[CCSD(T)//ωB97X-D3(BJ)] gas-phase electron-impact dissociative ionization e + Ge(O)H → GeO⁺ + H + 2e (remark: not checked against measurements): thermochemical threshold at 0 K = 11.63 eV
[r2SCAN+rVV10] Ru(0001) slab with a (2×2) O_hcp adlayer at ¼ ML and 11.9 added F adatoms per nm², 1.01 nm² cell (remark: a rebuilt layer, which a real surface needn't reach): q_Ru from Bader analysis before modification, averaged over surface Ru that will bond to 1 added F = 0.19 e, mean Bader charge of surface Ru bonded to 1 added F, after modification = 0.48 e, mean back-bond length before the modification step for surface ruthenium that takes up 1 added F (only bonds to oxygen and ruthenium that remain intact) = 2.619 Å, average bond length d_avg of unbroken back bonds to O and Ru (modified surface, surface Ru bonded to 1 added F) = 2.613 Å
[HSE06 (partly with r2SCAN force constants) + T-matrix and Boltzmann transport] zinc-blende aluminium arsenide, Zr_Al defect, charge +1, no free-carrier scattering, 1e20 defects/cm³ (remark: the same calculation in r2SCAN missed its lab check on dopants that give free carriers): mode-averaged phonon scattering rate at 0.5 THz due solely to defect-induced mass disorder = 0.012 ns⁻¹, mode-averaged phonon scattering rate at 1 THz due solely to defect-induced mass disorder = 0.25 ns⁻¹, mode-averaged phonon scattering rate at 1.5 THz due solely to defect-induced mass disorder = 2.0 ns⁻¹, mode-averaged phonon scattering rate at 2 THz due solely to defect-induced mass disorder = 16 ns⁻¹, mode-averaged phonon scattering rate at 3 THz due solely to defect-induced mass disorder = 36 ns⁻¹, mode-averaged phonon scattering rate at 4 THz due solely to defect-induced mass disorder = 22 ns⁻¹
[r2SCAN+rVV10] La on the Zr sublattice paired with a missing O atom at the 180° ferroelectric domain wall on (100) in polar orthorhombic (Pca2₁) ZrO2, with the tetragonal pattern reversed and the polar layers in register, charge +1, defect at (0, 0, 0) and (0.25, -0.25, 0.25) of the non-polar parent's cell, 3-fold O site, one defect per 51 Å² of wall, wall moving with oxygen crossing the cation plane (remark: not checked against measurements): barrier to domain-wall motion in the defect-free reference, same wall area = 0.077 eV
[r2SCAN ΔSCF] low-density amorphous InGaZnO4 (4.75 g/cm³), In atom (with a share of the trapped electrons; neighbours O at 2.15, 2.25, 2.50 and 2.52 Å; nearest metal Zn at 2.70 Å; 2.47 Å from the defect) at an O vacancy holding one H (charge -1; as H on metal; the missing O was bonded to 1 In, 1 Ga and 1 Zn; nearest metals Zn at 1.6 Å, Ga at 2.0 Å, In at 2.5 Å, Ga at 3.2 Å and Zn at 3.7 Å) (remark: not checked against measurements; a learned potential made the glass; metals trap two of the electrons, and in HSE06 such forms are almost never as stable as charge +1; without the cell's charged background, about 0.2 eV higher per unit of positive charge): In 3d XPS binding energy shift vs. the mean over In atoms in the defect-free film = -0.49 eV
[transition-state theory on ωB97M(2)//PBE0-D3(BJ) with Lindemann falloff] the gas-phase reaction CH2CHI → C2H2 + HI (remark: the same calculation in ωB97M-V missed its lab check on main-group rates): log10 of the pressure-dependent rate constant in s⁻¹ at 300 °C and 100 Pa of N2 = -11.6
[optB88-vdW//rev-vdW-DF2] reaction Ir(MeCp)(cod)* + O* → Ir(cyclo[CCH2CH2CHCHCH2CH2CH])(MeCp)* + OH* on Ir(111), cod: 1,5-cyclooctadiene (remark: the same calculation in rev-vdW-DF2 missed its lab check; a lower path, on which other bonds change too, may exist): transition-state energy relative to the separately adsorbed reactants = 1.07 eV
[optB88-vdW//rev-vdW-DF2] conversion of Ti(CH3CH(CH2)CH3)F3* + H* to TiF3* + CH3CH(CH3)CH3* over the Al-terminated (110) surface of Al3Ti (remark: the same calculation in rev-vdW-DF2 missed its lab check): transition-state energy relative to the separately adsorbed reactants = 0.76 eV
[r2SCAN+SOC] V3B4 (Immm) (remark: not checked against measurements): AFS (sum of spin-up and spin-down) = 32.5 Å⁻², average carrier speed at the Fermi level = 4.71 ×10⁵ m/s, density of states at the Fermi level = 0.383 states/(eV atom)
[RPBE] C54-titanium disilicide, nearest-neighbor Nb_Ti–V_Ti pair, in the lowest form on its migration path (remark: a rival form or path lies close; not checked against measurements): trace of the relaxation volume tensor = -2.3 Å3
[r2SCAN-D4//ωB97X-D3(BJ)] gaseous CoF(CO)2, name: dicarbonylfluorocobalt (remark: not checked against measurements): vertical IP = 9.48 eV, adiabatic ionization energy (AIE) = 9.07 eV, adiabatic electron affinity Eea = 2.06 eV, anion VDE = 2.16 eV
[r2SCAN molecular dynamics] bare α-Al2O3(0001), recoil ejection of O from the surface, kick 25° from the outward normal at a random open azimuth to the O atom, which has 3 O-Al bonds to the surface and lies 0.14 Å below the highest atom, 1.37 nm² cell at 0 K, one trajectory after a recoil of 14.09 eV: kinetic energy of O along the surface normal at t = 44.97 fs = 1.96 eV, kinetic energy of O along the surface normal at t = 55.71 fs = 1.35 eV, kinetic energy of O along the surface normal at t = 69.5 fs = 0.94 eV, kinetic energy of O along the surface normal at t = 86.57 fs = 0.70 eV
[r2SCAN+rVV10+SOC] substitutional Al on the B site (Al_B) in freestanding monolayer h-BN (remark: such values missed their lab check): E(0/1-) - E_VBM = 4.06 eV, vacuum-referenced (0/-1) charge transition level = -1.98 eV
[ωB97X-D3(BJ)] gaseous AsH2(NCO)⁺, doublet, cation of: (isocyanato)arsine: E_ZPE = 0.803 eV, lowest normal-mode frequency (harmonic) = 109 cm⁻¹, harmonic wavenumber of the highest-frequency mode = 2369 cm⁻¹
[PBEsol + defect scattering theory] Al3Nb (I4/mmm), Cl on Al's site, the 2b Al site, D022 structure (remark: not checked against measurements; only the initial slope, as a whole at.% may add far less; may not be converged with the cell's size): direction-averaged residual resistivity per atomic percent in the dilute limit = 105 μΩ cm per at.%
[HSE] interstitial H near the interface of SiO2 on Si(001) (model 2), 0.1 Å into the Si from interface 2, bonded to 2 Si at charge +1, bonded to 1 Si at charge -1 (remark: one site in one model; shallow levels aren't counted): stable charge state q for EF = EV (Si) = 1 e, q(EF = EC), Si = 0.00 e